{"compound": "interstitially incorporated O close to where an amorphous HfO2 film meets a single layer of WSe2", "system": "0.2 Å into the monolayer WSe2 from interface 1, bonded to 1 Hf + 1 Se at charge 0, bonded to 3 Hf at charge -2", "method": "r2SCAN+rVV10", "remark": "one site in one model; a metastable level in HSE06; the same calculation in HSE06 missed its lab check", "transition level above valence band of monolayer WSe2 (0/-1) [eV]": 0.83}
{"compound": "O vacancy plus H close to the interface between orthorhombic-phase Hf0.5Zr0.5O2(100) and amorphous SiO2", "system": "within non-crystalline SiO2, 5.7 Å from interface no. 1", "method": "HSE", "remark": "one site in one model; this method missed its lab check", "transition level above valence band of orthorhombic Hf0.5Zr0.5O2 (+1/0) [eV]": 4.20, "transition level above valence band of orthorhombic Hf0.5Zr0.5O2 (0/-1) [eV]": 5.17}
{"compound": "a free-standing (011) film of 8 cation layers cut from polar orthorhombic (Pca21) HfO2", "system": "polar axis c, with 1 H2O taken up on each face and 1 × (H⁺ taken off on the positive face and H⁺ added on the negative face) per 37 Å² cell", "method": "r2SCAN on r2SCAN+rVV10 geometries", "remark": "not checked against measurements; the bare film is only metastable", "energy change from the bare film (per cell, taking up H2O, negative if favorable) [eV]": -4.621}
{"compound": "gas-phase dissociative ionization e⁻ + PMe2(NHtBu) → PMe2⁺ + NHtBu + 2 e⁻", "method": "CCSD(T)//ωB97X-D3(BJ)", "remark": "not checked against measurements", "thermochemical threshold energy at 0 K [eV]": 11.21}
{"compound": "amorphous As2Se3", "system": "reaction Se-Se + HCl → Se-Cl + H-Se of one molecule with one Se-Se bond, at one 2.33 Å bond picked as typical, with the attacked Se bonded to 1 Se and 1 As, and the leaving Se to 1 Se and 1 As at an angle of 108° to the bond", "method": "rev-vdW-DF2 on r2SCAN+rVV10 geometries", "remark": "not checked against measurements; a learned potential made the glass", "energy of the molecule beside the bond before it reacts (relative to the free gas and the empty glass) [eV]": -0.32}
{"compound": "bare Al(111) surface", "system": "ordered monolayer of the thiol C12H26S (R-SH → RS* + ½ H2, R = dodecyl), packing density 4.15 molecules/nm², 2 per supercell", "method": "r2SCAN+rVV10 on rev-vdW-DF2 geometries", "remark": "this kind of calculation missed its lab check; such changes were mostly too negative; a thicker slab binds a little more weakly", "change in work function on coating [eV]": -0.91}
{"compound": "ZrO2, polar orthorhombic phase (Pca21)", "system": "(101) film, in-plane biaxial strain 0%, best (lowest) unconstrained path found for reversing P in 32 f.u.", "method": "HSE06 on r2SCAN+rVV10 geometries", "remark": "not checked against measurements; its saddle is one of uniform reversal", "switching barrier [meV per formula unit]": 41.3}
{"compound": "wurtzite zinc(II) oxide", "space_group": "No. 186", "system": "lithium–lithium complex (Li_Zn–Li_Zn), charge -1, spin 1/2, about C1 symmetry, nucleus: Zn with 4 O at 1.95 to 1.98 Å, 1.98 Å from the atom with the most spin", "method": "HSE", "quadrupole coupling eQVzz/h of ⁶⁷Zn [MHz]": 11.3, "field-gradient asymmetry η": 0.34, "net spin on the atom (in its Voronoi cell) [electrons]": 0.006, "net s spin on the atom (in its PAW sphere) [electrons]": -0.005, "net p spin on the atom (in its PAW sphere) [electrons]": -0.007, "net d spin on the atom (in its PAW sphere) [electrons]": 0.018}
{"compound": "amorphous SiO2 with a surface OH density of 4.1 nm⁻²", "system": "band of the rock of CH3 bonded to C (mixed with the rock of CH2 bonded to C and O; the 3rd highest in wavenumber of 3 such; one mode per cell) at the reacting site after the step O-H* + SiMe3(OEt) → O-SiMe2(OEt)* + CH4, simulation cell of 1.5 nm²", "method": "GGA-PBEsol", "remark": "such values missed their lab check in r2SCAN+rVV10; one small patch, and a learned potential made the glass; the product may have lower forms", "harmonic wavenumber [cm-1]": 773}
{"compound": "calcium- and silicon-codoped wurtzite Al0.75Sc0.25N, with 2.08% and 2.08% of cation sites occupied, respectively", "system": "zero stress, one Al34Sc12SiCaN48 SQS supercell, best unconstrained minimum-energy path found for switching 48 f.u.", "method": "r2SCAN+rVV10", "remark": "not checked against measurements", "switching barrier [meV per formula unit]": 73.6}
{"compound": "ligand-exchange pathway from Al(CH3)2Cl + BBr3 to Al(CH3)BrCl + BBr2CH3 in the gas phase", "method": "ωB97M-V//ωB97X-D3(BJ)", "remark": "not checked against measurements", "activation enthalpy at 298 K (from separated reactants, singlet path) [kJ/mol]": 9.7}
{"compound": "ordered Hf0.5Zr0.5O2", "space_group": "No. 7", "system": "tantalum–vacancy complex (Ta_Hf–V_O), polar orthorhombic phase, Hf and Zr in alternate (001) planes, charge -2, spin 1/2, on the O site with 1 Hf and 2 Zr at a mean 2.11 Å, about C1 symmetry, nucleus: Zr with 6 O at 2.03 to 2.31 Å, 3.06 Å from the atom with the most spin", "method": "r2SCAN on HSE06 geometries", "remark": "not checked against measurements", "quadrupole coupling eQVzz/h of ⁹¹Zr [MHz]": 22.8}
{"compound": "a-TiO2(001) (a = anatase), initially bare, with 7.0 O per nm² each replaced by 2 Cl", "system": "cell area 1.28 nm²", "method": "r2SCAN+rVV10", "remark": "a rebuilt layer, which a real surface needn't reach; from a provisional projection; the starting surface has a lower form", "mean Cl-Ti ICOHP (added Cl bonded to 1 Ti) [eV]": -4.89, "mean Cl-Ti bond order ICOBI (added Cl bonded to 1 Ti)": 1.04}
{"compound": "amorphous Ga2O3", "system": "O atom (bonded to 3 Ga; 2.77 Å from the defect) at interstitial H (charge +1; as a hydroxyl; nearest metals Ga at 2.3 Å, Ga at 2.4 Å, Ga at 2.4 Å, Ga at 2.5 Å and Ga at 2.9 Å)", "method": "r²SCAN", "remark": "not checked against measurements; a learned potential made the glass; without the cell's charged background, about 0.2 eV higher per unit of positive charge; with the core hole its sign may differ", "initial-state O 1s binding-energy shift (relative to its element's mean in the defect-free film) [eV]": 0.94, "initial-state O 1s binding-energy shift (relative to the same atom without the defect) [eV]": 0.35}
{"compound": "GaN(0001) with OH (θ = 3/4) and H2O (θ = 1/4) coadsorbed on separate top-layer Ga atoms", "system": "C atom (in C2H6In; bonded to 3 H and In; one of 2 alike) of the adsorbed product of the step O-H* + InMe3 → O-InMe2* + CH4, adsorbed at a surface density of 0.95 × 10¹⁴ per cm²", "method": "r2SCAN ΔSCF on r2SCAN+rVV10 geometries", "remark": "not checked against measurements; the slab has an unscreened polarization field; the surface is metastable, as it has a lower form; the product may have lower forms", "core-level C 1s binding-energy shift (relative to C bonded to 3 H and In in gaseous InMe3) [eV]": -0.78, "initial-state part of the C 1s shift (relative to C bonded to 3 H and In in gaseous InMe3) [eV]": 0.27, "final-state (screening) part of the C 1s shift (relative to C bonded to 3 H and In in gaseous InMe3) [eV]": -1.05}
{"compound": "interstitial H in amorphous InGaZnO4 (cooled at 270 K/ps)", "system": "charge +1, as a hydroxyl whose O is bonded to Zn at 1.97 Å, Zn at 2.06 Å, Ga at 2.10 Å, with the next O 1.76 Å from H", "method": "r²SCAN", "remark": "a learned potential made the glass; this method's wavenumbers just missed their lab check", "harmonic O-H stretch wavenumber [cm-1]": 3367, "O-H bond length [Å]": 0.984, "Bader charge of H [e]": 0.61}
{"compound": "clean Ir(111) surface", "system": "band of the torsion of CH3 bonded to N (4 modes per cell) at the reacting site after the step Hf(NMe2)4 → Hf(NMe2)3* + NMe2*, simulation cell of 1.0 nm²", "method": "rev-vdW-DF2", "remark": "not checked against measurements; the product may have lower forms", "infrared intensity (per cell, field normal to the surface) [km/mol]": 0.5}
{"compound": "amorphous In-Ga oxide (In:Ga = 1:5)", "system": "O atom (bonded to 1 In and 2 Ga; 2.97 Å from the defect) at an O vacancy (charge 0; the missing O was bonded to 1 In and 2 Ga; nearest metals Ga at 1.4 Å, In at 2.0 Å, Ga at 2.7 Å, Ga at 2.9 Å and Ga at 3.3 Å)", "method": "HSE06 on r2SCAN geometries", "remark": "such values missed their lab check; a learned potential made the glass; the sign means little, as η is near 1", "quadrupole coupling C_Q of ¹⁷O [MHz]": -4.21}
{"compound": "adsorbed NH2 on clean TaC(100)", "system": "molecular adsorption, coverage 0.78 nm⁻²", "method": "RPBE", "shortest bond from adsorbate N to surface Ta [Å]": 2.03}
{"compound": "Mg diffusion in fcc Rh along the Σ3 (112) symmetric tilt grain boundary with tilt axis [1-10]", "method": "r²SCAN", "remark": "this method missed its lab check", "segregation energy from its most stable site in bulk Rh (negative if bound) [eV]": -0.16}
{"compound": "amorphous In-Zn oxide (In:Zn = 5:1)", "system": "O atom (of a hydroxyl; neighbours In at 2.13 Å (which has 6 O), In at 2.29 Å (5 O), In at 2.36 Å (6 O); H at 0.968 Å; 0.97 Å from the defect) at interstitial H (charge +1; as a hydroxyl; nearest metals In at 2.5 Å, In at 2.6 Å, In at 2.7 Å, In at 2.8 Å and In at 3.2 Å)", "method": "HSE06 ΔSCF on r2SCAN geometries", "remark": "a learned potential made the glass; without the cell's charged background, about 0.2 eV higher per unit of positive charge", "core-level O 1s binding-energy shift (relative to its element's mean in the defect-free film) [eV]": 1.53}
{"compound": "a Si vacancy near the interface of SiO2 on Si(111)", "system": "4.7 Å into the Si from interface 2, at a site bonded to 4 Si", "method": "HISS", "remark": "one site in one model; one charge is only metastable; a nearby site is lower; a lower state of another sort isn't counted; includes a wider rearrangement of the stack; its rebonding leaves an atom further out short of a bond; not converged with the cell's size; the same calculation in HSE06 missed its lab check", "transition level above valence band of Si (+2/+1) [eV]": -0.21}
{"compound": "MgO", "space_group": "Fm-3m", "system": "Cu on Mg's site, charge +1, spin 1, about Oh symmetry, nucleus: Mg with 6 O at 2.07 to 2.21 Å, 4.24 Å from the atom with the most spin, mean of 6 alike", "method": "DD-PBE0 on HSE06 geometries", "remark": "the isotropic part lacks core polarization", "isotropic ²⁵Mg hyperfine coupling a [MHz]": -0.34, "axial ²⁵Mg hyperfine coupling b (A∥ = a + 2b) [MHz]": -0.18}
{"compound": "Zr(cyclo[C(CH2)CHCHCHCH])(CH3O)(MeCp)(CH3) adsorbed on Al-terminated D023-ZrAl3(110)", "method": "r2SCAN+rVV10//rev-vdW-DF2", "remark": "the same calculation in rev-vdW-DF2 missed its lab check", "formation energy (against Zr(s), CH4(g), H2O(g) and H2(g)) [eV]": 11.56}